Within MACE-MPA-0 (machine-learned potential), monoclinic ordered Zr0.25Hf0.75Si (Pc) is found to have a volume of 17.2 Å³ per atom.